Crystal & Space group & Theory & Remark & Result & measured \\
\hline
Sr$_{2}$ZrO$_{4}$ & Pbam, #55 & HSE06 & - & theoretical smallest direct band-gap energy E$_{g}$,dir 5.11 eV; theoretical band gap with SOC 5.11 eV & - \\
Rb$_{2}$NaInF$_{6}$ & Fm-3m, #225 & r²SCAN & - & theoretical smallest direct band-gap energy E$_{g}$,dir 6.48 eV & - \\
K$_{2}$TiSeS$_{2}$ & Cmcm, #63 & HSE06 & - & theoretical smallest direct band-gap energy E$_{g}$,dir 1.85 eV; theoretical band gap with SOC 1.85 eV & - \\
Pb2PuO5 & C2/m & HSE06 & - & theoretical smallest direct band-gap energy E$_{g}$,dir 2.50 eV & - \\
Cs$_{8}$As$_{2}$Se & Immm, #71 & HSE06 & - & theoretical smallest direct band-gap energy E$_{g}$,dir 1.32 eV; theoretical band gap with SOC 1.02 eV & - \\
KLiBaCl$_{4}$ & P2$_{1}$/m, #11 & HSE06 & - & theoretical smallest direct band-gap energy E$_{g}$,dir 6.40 eV; theoretical band gap with SOC 6.39 eV & - \\
RbTiI$_{3}$ & P1, #1 & r2SCAN+U+rVV10 & - & theoretical smallest direct band-gap energy E$_{g}$,dir 2.01 eV; theoretical band gap with SOC 1.99 eV & - \\
AgAuO$_{2}$ & P2$_{1}$/c, #14 & HSE06 & - & theoretical smallest direct band-gap energy E$_{g}$,dir 2.10 eV; theoretical band gap with SOC 1.86 eV; theoretical lowest direct bandgap including spin-orbit interaction 2.14 eV & - \\
C$_{12}$H$_{15}$Cl$_{2}$O$_{4}$P & P2$_{1}$, #4 & HSE06 & - & theoretical smallest direct band-gap energy E$_{g}$,dir 5.16 eV; theoretical band gap with SOC 5.14 eV & - \\
Hg$_{3}$OCl$_{2}$ & P-1, #2 & HSE06 & - & theoretical smallest direct band-gap energy E$_{g}$,dir 3.07 eV; theoretical band gap with SOC 3.00 eV; theoretical lowest direct bandgap including spin-orbit interaction 3.10 eV & - \\
Ba$_{2}$BiScO$_{6}$ & Fm-3m, #225 & GW (G0W0@r2SCAN) & - & theoretical smallest direct band-gap energy E$_{g}$,dir 3.83 eV; Z$_{VBM}$ 0.75; Z(CBM) 0.80; theoretical band gap with SOC 3.86 eV; theoretical lowest direct bandgap including spin-orbit interaction 3.86 eV & - \\
PbTiO3 & Cc & HSE06 & - & theoretical smallest direct band-gap energy E$_{g}$,dir 3.67 eV; theoretical band gap with SOC 3.47 eV; theoretical lowest direct bandgap including spin-orbit interaction 3.52 eV & - \\
RaSr$_{2}$Se$_{3}$ & P-3m1, #164 & HSE06 & - & theoretical smallest direct band-gap energy E$_{g}$,dir 3.37 eV; theoretical band gap with SOC 2.79 eV; theoretical lowest direct bandgap including spin-orbit interaction 3.19 eV & - \\
hexagonal indium zinc sulfide & P-3m1, #164 & HSE06 & - & theoretical smallest direct band-gap energy E$_{g}$,dir 1.05 eV; theoretical band gap with SOC 1.01 eV & ZnIn2S4 (hexagonal, P63mc): optical gap = 2.44 eV (powder, hydrothermal flower-like particles about 1 um across, approximate value, UV-vis diffuse reflectance) \\
Ag$_{2}$PdO$_{2}$ & Immm, #71 & GW (G0W0@HSE06) & - & theoretical smallest direct band-gap energy E$_{g}$,dir 2.29 eV; Z$_{VBM}$ 0.76; Z(CBM) 0.80; theoretical band gap with SOC 1.31 eV; theoretical lowest direct bandgap including spin-orbit interaction 2.30 eV & - \\
Sr$_{2}$GaGeN & P2$_{1}$/m, #11 & HSE06 & - & theoretical smallest direct band-gap energy E$_{g}$,dir 1.18 eV; theoretical band gap with SOC 0.50 eV & - \\
Ca6N3Br2F & P-3m1 & r²SCAN & - & theoretical smallest direct band-gap energy E$_{g}$,dir 2.70 eV & - \\
Cd$_{4}$Al$_{6}$O$_{12}$S & I-43m, #217 & HSE06 & - & theoretical smallest direct band-gap energy E$_{g}$,dir 4.41 eV; theoretical band gap with SOC 4.35 eV & - \\
Zn$_{3}$TeS$_{2}$ & Cc, #9 & HSE06 & - & theoretical smallest direct band-gap energy E$_{g}$,dir 2.58 eV; theoretical band gap with SOC 2.47 eV; theoretical lowest direct bandgap including spin-orbit interaction 2.47 eV & - \\
C$_{6}$H$_{5}$O$_{3}$N & P2$_{1}$/m, #11 & HSE06 & - & theoretical smallest direct band-gap energy E$_{g}$,dir 3.87 eV; theoretical band gap with SOC 3.66 eV & - \\
Li3BaTcN3 & R-3 & HSE06 & - & theoretical smallest direct band-gap energy E$_{g}$,dir 1.43 eV; theoretical band gap with SOC 1.33 eV & - \\
Sm$_{3}$RuO$_{7}$ & Amm2, #38 & HSE06 & 4f levels left out & theoretical smallest direct band-gap energy E$_{g}$,dir 2.60 eV & - \\
C$_{26}$H$_{24}$N$_{2}$O$_{4}$ & P-1, #2 & HSE06 & - & theoretical smallest direct band-gap energy E$_{g}$,dir 4.67 eV; theoretical band gap with SOC 4.63 eV & - \\
TlPaOBr$_{4}$ & C2/m, #12 & HSE06 & - & theoretical smallest direct band-gap energy E$_{g}$,dir 3.49 eV; theoretical band gap with SOC 3.05 eV; theoretical lowest direct bandgap including spin-orbit interaction 3.28 eV & - \\
Ba$_{2}$Sb$_{2}$S$_{5}$ & Ima2, #46 & HSE06 & - & theoretical smallest direct band-gap energy E$_{g}$,dir 1.51 eV; theoretical band gap with SOC 1.28 eV; theoretical lowest direct bandgap including spin-orbit interaction 1.28 eV & - \\
CsCdFe$_{2}$Cl$_{8}$ & P-1, #2 & HSE06 & - & theoretical smallest direct band-gap energy E$_{g}$,dir 1.26 eV & - \\
Li2H4TeO6 & C2/c & HSE06 & - & theoretical smallest direct band-gap energy E$_{g}$,dir 5.14 eV; theoretical band gap with SOC 5.09 eV; theoretical lowest direct bandgap including spin-orbit interaction 5.15 eV & - \\
alluaudite Na$_{2}$Fe$_{3}$(PO$_{4}$)$_{3}$ & - & r2SCAN+U & - & theoretical smallest direct band-gap energy E$_{g}$,dir 0.52 eV & - \\
octalithium stannate & R-3, #148 & HSE06 & - & theoretical smallest direct band-gap energy E$_{g}$,dir 5.95 eV; theoretical band gap with SOC 5.92 eV; theoretical lowest direct bandgap including spin-orbit interaction 5.95 eV & - \\
BaY$_{2}$Se$_{4}$ & Pnma, #62 & HSE06 & - & theoretical smallest direct band-gap energy E$_{g}$,dir 2.16 eV; theoretical band gap with SOC 2.08 eV & - \\
Ba$_{2}$Y$_{2}$O$_{5}$ & P4/mmm, #123 & r²SCAN & - & theoretical smallest direct band-gap energy E$_{g}$,dir 2.54 eV & - \\
RuAs$_{3}$ & P-1, #2 & r²SCAN & - & theoretical smallest direct band-gap energy E$_{g}$,dir 1.04 eV & - \\